Compound  Symmetry  Case  Method  Density of states within about 0.2 eV of the Fermi energy [states/eV per atom]
IrCu2Al3  Fmm2  -  WC  0.331
CaFeCoP2  I-4m2  on the lattice of CaFeCoAs2  PBEsol  0.672